Computed values

* trigonal RuIr2 (No. 164): r2SCAN meta-GGA volume 14.0 Å³/atom
* LaHfPd6 (P4/mmm): r2SCAN meta-GGA volume 17.1 Å³/atom